DFT results

formula & space group & system & experiment & functional & remark & result \\
\hline
Ca1 Co6 O12 & P$\bar{1}$, No. 2 & temperature: 300 & - & r2SCAN+U & without scattering by spins & maximum directional κ$_L$ at 300 K from the r2SCAN+U phonon Boltzmann transport equation 43.05 W/(m K); average lattice thermal conductivity of the isotopically pure crystal at 300 K (BTE, r2SCAN+U) 28.58 W/(m K); lattice thermal conductivity along the a axis at 300 K from the Boltzmann transport equation with r2SCAN+U 42.94 W/(m K); lattice thermal conductivity along the b axis at 300 K (BTE, r2SCAN+U) 39.24 W/(m K); c-axis lattice thermal conductivity at 300 K from the Boltzmann transport equation with r2SCAN+U 17.16 W/(m K) \\
Mg3VO4 & Pm-3m & temperature: 300 & - & r2SCAN+U & without scattering by spins & maximum directional κ$_L$ at 300 K from the r2SCAN+U phonon Boltzmann transport equation 44.59 W/(m K); average lattice thermal conductivity of the isotopically pure crystal at 300 K (BTE, r2SCAN+U) 46.85 W/(m K); lattice thermal conductivity along the a axis at 300 K from the Boltzmann transport equation with r2SCAN+U 44.59 W/(m K); lattice thermal conductivity along the b axis at 300 K (BTE, r2SCAN+U) 44.59 W/(m K); c-axis lattice thermal conductivity at 300 K from the Boltzmann transport equation with r2SCAN+U 44.59 W/(m K) \\
Al1 Cr1 H2 O4 & Pm, No. 6 & temperature: 300, grain: 20 & - & r2SCAN+U & without scattering by spins & maximum directional κ$_L$ at 300 K from the r2SCAN+U phonon Boltzmann transport equation 42.28 W/(m K); average lattice thermal conductivity of the isotopically pure crystal at 300 K (BTE, r2SCAN+U) 32.73 W/(m K); lattice thermal conductivity along the a axis at 300 K from the Boltzmann transport equation with r2SCAN+U 28.99 W/(m K); lattice thermal conductivity along the b axis at 300 K (BTE, r2SCAN+U) 42.28 W/(m K); c-axis lattice thermal conductivity at 300 K from the Boltzmann transport equation with r2SCAN+U 25.95 W/(m K) \\
B2 Ni1 O6 Ru1 & R$\bar{3}$, No. 148 & temperature: 300 & - & r2SCAN+U & without scattering by spins & maximum directional κ$_L$ at 300 K from the r2SCAN+U phonon Boltzmann transport equation 19.36 W/(m K); average lattice thermal conductivity of the isotopically pure crystal at 300 K (BTE, r2SCAN+U) 18.22 W/(m K); lattice thermal conductivity along the a axis at 300 K from the Boltzmann transport equation with r2SCAN+U 19.36 W/(m K); lattice thermal conductivity along the b axis at 300 K (BTE, r2SCAN+U) 19.36 W/(m K); c-axis lattice thermal conductivity at 300 K from the Boltzmann transport equation with r2SCAN+U 14.53 W/(m K) \\
Al1 Cu6 In5 O12 & P$\bar{3}$1m, No. 162 & temperature: 300, grain: 50 & - & r2SCAN+U & - & maximum directional κ$_L$ at 300 K from the r2SCAN+U phonon Boltzmann transport equation 16.18 W/(m K); average lattice thermal conductivity of the isotopically pure crystal at 300 K (BTE, r2SCAN+U) 15.63 W/(m K); 4-phonon to total scattering rate ratio τ$_{4ph}$⁻¹/τ$_{tot}$⁻¹ for heat-carrying modes (phonon BTE, r2SCAN+U, 300 K) 16.3 %; phonon mean free path at 50% cumulative lattice thermal conductivity at 300 K (BTE, r2SCAN+U) 148.4 nm; lattice thermal conductivity along the a axis at 300 K from the Boltzmann transport equation with r2SCAN+U 16.18 W/(m K); lattice thermal conductivity along the b axis at 300 K (BTE, r2SCAN+U) 16.18 W/(m K) \\
Cd2 Ni1 O4 & P4$_1$22, No. 91 & temperature: 300, grain: 20 & - & r2SCAN+U & - & maximum directional κ$_L$ at 300 K from the r2SCAN+U phonon Boltzmann transport equation 4.22 W/(m K); average lattice thermal conductivity of the isotopically pure crystal at 300 K (BTE, r2SCAN+U) 4.09 W/(m K); 4-phonon to total scattering rate ratio τ$_{4ph}$⁻¹/τ$_{tot}$⁻¹ for heat-carrying modes (phonon BTE, r2SCAN+U, 300 K) 9.7 %; phonon mean free path at 50% cumulative lattice thermal conductivity at 300 K (BTE, r2SCAN+U) 65.5 nm; lattice thermal conductivity along the a axis at 300 K from the Boltzmann transport equation with r2SCAN+U 3.97 W/(m K); lattice thermal conductivity along the b axis at 300 K (BTE, r2SCAN+U) 3.97 W/(m K) \\
delafossite CuScO$_2$ & R$\bar{3}$m, No. 166 & temperature: 300 & - & r2SCAN+U & - & maximum directional κ$_L$ at 300 K from the r2SCAN+U phonon Boltzmann transport equation 32.49 W/(m K); average lattice thermal conductivity of the isotopically pure crystal at 300 K (BTE, r2SCAN+U) 25.15 W/(m K); 4-phonon to total scattering rate ratio τ$_{4ph}$⁻¹/τ$_{tot}$⁻¹ for heat-carrying modes (phonon BTE, r2SCAN+U, 300 K) 17.6 %; phonon mean free path at 50% cumulative lattice thermal conductivity at 300 K (BTE, r2SCAN+U) 73.4 nm; lattice thermal conductivity along the a axis at 300 K from the Boltzmann transport equation with r2SCAN+U 20.67 W/(m K); lattice thermal conductivity along the b axis at 300 K (BTE, r2SCAN+U) 20.67 W/(m K) \\
Hf1 O8 W3 & P3m1, No. 156 & temperature: 300, grain: 50 & - & r2SCAN+U & - & maximum directional κ$_L$ at 300 K from the r2SCAN+U phonon Boltzmann transport equation 17.25 W/(m K); average lattice thermal conductivity of the isotopically pure crystal at 300 K (BTE, r2SCAN+U) 15.64 W/(m K); 4-phonon to total scattering rate ratio τ$_{4ph}$⁻¹/τ$_{tot}$⁻¹ for heat-carrying modes (phonon BTE, r2SCAN+U, 300 K) 2.5 %; phonon mean free path at 50% cumulative lattice thermal conductivity at 300 K (BTE, r2SCAN+U) 100.0 nm; lattice thermal conductivity along the a axis at 300 K from the Boltzmann transport equation with r2SCAN+U 17.25 W/(m K); lattice thermal conductivity along the b axis at 300 K (BTE, r2SCAN+U) 17.25 W/(m K) \\
Ba1 Cu2 O4 & Fmmm, No. 69 & temperature: 300 & - & r2SCAN+U & - & maximum directional κ$_L$ at 300 K from the r2SCAN+U phonon Boltzmann transport equation 30.51 W/(m K); average lattice thermal conductivity of the isotopically pure crystal at 300 K (BTE, r2SCAN+U) 13.69 W/(m K); 4-phonon to total scattering rate ratio τ$_{4ph}$⁻¹/τ$_{tot}$⁻¹ for heat-carrying modes (phonon BTE, r2SCAN+U, 300 K) 11.0 %; phonon mean free path at 50% cumulative lattice thermal conductivity at 300 K (BTE, r2SCAN+U) 17.8 nm; lattice thermal conductivity along the a axis at 300 K from the Boltzmann transport equation with r2SCAN+U 4.23 W/(m K); lattice thermal conductivity along the b axis at 300 K (BTE, r2SCAN+U) 5.74 W/(m K) \\
Co1 K1 Mn2 O6 & P$\bar{3}$1m, No. 162 & temperature: 300 & - & r2SCAN+U & without scattering by spins & maximum directional κ$_L$ at 300 K from the r2SCAN+U phonon Boltzmann transport equation 35.30 W/(m K); average lattice thermal conductivity of the isotopically pure crystal at 300 K (BTE, r2SCAN+U) 24.28 W/(m K); lattice thermal conductivity along the a axis at 300 K from the Boltzmann transport equation with r2SCAN+U 35.30 W/(m K); lattice thermal conductivity along the b axis at 300 K (BTE, r2SCAN+U) 35.30 W/(m K); c-axis lattice thermal conductivity at 300 K from the Boltzmann transport equation with r2SCAN+U 2.02 W/(m K) \\
F2 V1 & Pnma, No. 62 & temperature: 300 & - & r2SCAN+U & without scattering by spins & maximum directional κ$_L$ at 300 K from the r2SCAN+U phonon Boltzmann transport equation 15.37 W/(m K); average lattice thermal conductivity of the isotopically pure crystal at 300 K (BTE, r2SCAN+U) 8.38 W/(m K); lattice thermal conductivity along the a axis at 300 K from the Boltzmann transport equation with r2SCAN+U 5.92 W/(m K); lattice thermal conductivity along the b axis at 300 K (BTE, r2SCAN+U) 3.84 W/(m K); c-axis lattice thermal conductivity at 300 K from the Boltzmann transport equation with r2SCAN+U 15.37 W/(m K) \\
FeAsO4 & Pbcn & temperature: 300 & - & r2SCAN+U & without scattering by spins & maximum directional κ$_L$ at 300 K from the r2SCAN+U phonon Boltzmann transport equation 13.61 W/(m K); average lattice thermal conductivity of the isotopically pure crystal at 300 K (BTE, r2SCAN+U) 12.03 W/(m K); lattice thermal conductivity along the a axis at 300 K from the Boltzmann transport equation with r2SCAN+U 11.01 W/(m K); lattice thermal conductivity along the b axis at 300 K (BTE, r2SCAN+U) 11.34 W/(m K); c-axis lattice thermal conductivity at 300 K from the Boltzmann transport equation with r2SCAN+U 13.61 W/(m K) \\
delafossite CuAlO2 & R-3m & temperature: 300, grain: 20 & thermal conductivity = 3.5 W/(m K) (delafossite, 298 K, bulk material) & r2SCAN+U & - & maximum directional κ$_L$ at 300 K from the r2SCAN+U phonon Boltzmann transport equation 67.11 W/(m K); average lattice thermal conductivity of the isotopically pure crystal at 300 K (BTE, r2SCAN+U) 60.06 W/(m K); 4-phonon to total scattering rate ratio τ$_{4ph}$⁻¹/τ$_{tot}$⁻¹ for heat-carrying modes (phonon BTE, r2SCAN+U, 300 K) 11.2 %; phonon mean free path at 50% cumulative lattice thermal conductivity at 300 K (BTE, r2SCAN+U) 67.2 nm; lattice thermal conductivity along the a axis at 300 K from the Boltzmann transport equation with r2SCAN+U 55.24 W/(m K); lattice thermal conductivity along the b axis at 300 K (BTE, r2SCAN+U) 55.24 W/(m K) \\
Al1 O4 W1 & Pmn2$_1$, No. 31 & temperature: 300 & - & r2SCAN+U & - & maximum directional κ$_L$ at 300 K from the r2SCAN+U phonon Boltzmann transport equation 25.15 W/(m K); average lattice thermal conductivity of the isotopically pure crystal at 300 K (BTE, r2SCAN+U) 14.11 W/(m K); 4-phonon to total scattering rate ratio τ$_{4ph}$⁻¹/τ$_{tot}$⁻¹ for heat-carrying modes (phonon BTE, r2SCAN+U, 300 K) 2.9 %; phonon mean free path at 50% cumulative lattice thermal conductivity at 300 K (BTE, r2SCAN+U) 57.4 nm; lattice thermal conductivity along the a axis at 300 K from the Boltzmann transport equation with r2SCAN+U 25.15 W/(m K); lattice thermal conductivity along the b axis at 300 K (BTE, r2SCAN+U) 8.82 W/(m K) \\
F1 Fe1 Ge1 O3 & Amm2, No. 38 & temperature: 300, grain: 20 & - & r2SCAN+U & without scattering by spins & maximum directional κ$_L$ at 300 K from the r2SCAN+U phonon Boltzmann transport equation 17.53 W/(m K); average lattice thermal conductivity of the isotopically pure crystal at 300 K (BTE, r2SCAN+U) 11.81 W/(m K); lattice thermal conductivity along the a axis at 300 K from the Boltzmann transport equation with r2SCAN+U 17.53 W/(m K); lattice thermal conductivity along the b axis at 300 K (BTE, r2SCAN+U) 12.11 W/(m K); c-axis lattice thermal conductivity at 300 K from the Boltzmann transport equation with r2SCAN+U 5.35 W/(m K) \\
MgNiO2 & R-3m & temperature: 300 & - & r2SCAN+U & without scattering by spins & maximum directional κ$_L$ at 300 K from the r2SCAN+U phonon Boltzmann transport equation 27.36 W/(m K); average lattice thermal conductivity of the isotopically pure crystal at 300 K (BTE, r2SCAN+U) 27.37 W/(m K); lattice thermal conductivity along the a axis at 300 K from the Boltzmann transport equation with r2SCAN+U 27.36 W/(m K); lattice thermal conductivity along the b axis at 300 K (BTE, r2SCAN+U) 27.36 W/(m K); c-axis lattice thermal conductivity at 300 K from the Boltzmann transport equation with r2SCAN+U 22.68 W/(m K) \\
Lu2 Mo1 O6 & C2/c, No. 15 & temperature: 300 & - & r2SCAN+U & - & maximum directional κ$_L$ at 300 K from the r2SCAN+U phonon Boltzmann transport equation 3.29 W/(m K); average lattice thermal conductivity of the isotopically pure crystal at 300 K (BTE, r2SCAN+U) 2.73 W/(m K); 4-phonon to total scattering rate ratio τ$_{4ph}$⁻¹/τ$_{tot}$⁻¹ for heat-carrying modes (phonon BTE, r2SCAN+U, 300 K) 7.2 %; phonon mean free path at 50% cumulative lattice thermal conductivity at 300 K (BTE, r2SCAN+U) 20.8 nm; lattice thermal conductivity along the a axis at 300 K from the Boltzmann transport equation with r2SCAN+U 2.55 W/(m K); lattice thermal conductivity along the b axis at 300 K (BTE, r2SCAN+U) 2.36 W/(m K) \\
Co1 Ge1 O4 Pb1 & P2$_1$, No. 4 & temperature: 300 & - & r2SCAN+U & without scattering by spins & maximum directional κ$_L$ at 300 K from the r2SCAN+U phonon Boltzmann transport equation 1.14 W/(m K); average lattice thermal conductivity of the isotopically pure crystal at 300 K (BTE, r2SCAN+U) 1.03 W/(m K); lattice thermal conductivity along the a axis at 300 K from the Boltzmann transport equation with r2SCAN+U 0.97 W/(m K); lattice thermal conductivity along the b axis at 300 K (BTE, r2SCAN+U) 1.14 W/(m K); c-axis lattice thermal conductivity at 300 K from the Boltzmann transport equation with r2SCAN+U 0.99 W/(m K) \\
Mg1 O2 V1 & R$\bar{3}$m, No. 166 & temperature: 300 & - & r2SCAN+U & without scattering by spins & maximum directional κ$_L$ at 300 K from the r2SCAN+U phonon Boltzmann transport equation 32.75 W/(m K); average lattice thermal conductivity of the isotopically pure crystal at 300 K (BTE, r2SCAN+U) 32.73 W/(m K); lattice thermal conductivity along the a axis at 300 K from the Boltzmann transport equation with r2SCAN+U 29.99 W/(m K); lattice thermal conductivity along the b axis at 300 K (BTE, r2SCAN+U) 29.99 W/(m K); c-axis lattice thermal conductivity at 300 K from the Boltzmann transport equation with r2SCAN+U 32.75 W/(m K) \\
spinel MgCo$_2$O$_4$ & - & temperature: 300 & - & r2SCAN+U & - & maximum directional κ$_L$ at 300 K from the r2SCAN+U phonon Boltzmann transport equation 68.57 W/(m K); average lattice thermal conductivity of the isotopically pure crystal at 300 K (BTE, r2SCAN+U) 69.45 W/(m K); 4-phonon to total scattering rate ratio τ$_{4ph}$⁻¹/τ$_{tot}$⁻¹ for heat-carrying modes (phonon BTE, r2SCAN+U, 300 K) 2.0 %; phonon mean free path at 50% cumulative lattice thermal conductivity at 300 K (BTE, r2SCAN+U) 214.7 nm; lattice thermal conductivity along the a axis at 300 K from the Boltzmann transport equation with r2SCAN+U 68.57 W/(m K); lattice thermal conductivity along the b axis at 300 K (BTE, r2SCAN+U) 68.57 W/(m K) \\
Cu1 O1 & P4/mbm, No. 127 & temperature: 300 & Cu1 O1 (C2/c): thermal conductivity = 13.5 W/(m K) (298 K) & r2SCAN+U & without scattering by spins & maximum directional κ$_L$ at 300 K from the r2SCAN+U phonon Boltzmann transport equation 60.96 W/(m K); average lattice thermal conductivity of the isotopically pure crystal at 300 K (BTE, r2SCAN+U) 38.98 W/(m K); lattice thermal conductivity along the a axis at 300 K from the Boltzmann transport equation with r2SCAN+U 25.87 W/(m K); lattice thermal conductivity along the b axis at 300 K (BTE, r2SCAN+U) 25.87 W/(m K); c-axis lattice thermal conductivity at 300 K from the Boltzmann transport equation with r2SCAN+U 60.96 W/(m K) \\
Ni2SiO4 & Fd-3m & temperature: 300 & - & r2SCAN+U & without scattering by spins & maximum directional κ$_L$ at 300 K from the r2SCAN+U phonon Boltzmann transport equation 28.06 W/(m K); average lattice thermal conductivity of the isotopically pure crystal at 300 K (BTE, r2SCAN+U) 28.81 W/(m K); lattice thermal conductivity along the a axis at 300 K from the Boltzmann transport equation with r2SCAN+U 28.06 W/(m K); lattice thermal conductivity along the b axis at 300 K (BTE, r2SCAN+U) 28.06 W/(m K); c-axis lattice thermal conductivity at 300 K from the Boltzmann transport equation with r2SCAN+U 28.06 W/(m K) \\
Ag2 Bi1 Ni2 O12 V3 & I4$_1$/acd, No. 142 & temperature: 300 & - & r2SCAN+U & without scattering by spins & maximum directional κ$_L$ at 300 K from the r2SCAN+U phonon Boltzmann transport equation 1.09 W/(m K); average lattice thermal conductivity of the isotopically pure crystal at 300 K (BTE, r2SCAN+U) 1.08 W/(m K); lattice thermal conductivity along the a axis at 300 K from the Boltzmann transport equation with r2SCAN+U 1.09 W/(m K); lattice thermal conductivity along the b axis at 300 K (BTE, r2SCAN+U) 1.09 W/(m K); c-axis lattice thermal conductivity at 300 K from the Boltzmann transport equation with r2SCAN+U 1.06 W/(m K) \\
Cu2Pd3O5 & Cccm & temperature: 300 & - & r2SCAN+U & without scattering by spins & maximum directional κ$_L$ at 300 K from the r2SCAN+U phonon Boltzmann transport equation 57.21 W/(m K); average lattice thermal conductivity of the isotopically pure crystal at 300 K (BTE, r2SCAN+U) 54.10 W/(m K); lattice thermal conductivity along the a axis at 300 K from the Boltzmann transport equation with r2SCAN+U 40.11 W/(m K); lattice thermal conductivity along the b axis at 300 K (BTE, r2SCAN+U) 57.21 W/(m K); c-axis lattice thermal conductivity at 300 K from the Boltzmann transport equation with r2SCAN+U 55.08 W/(m K) \\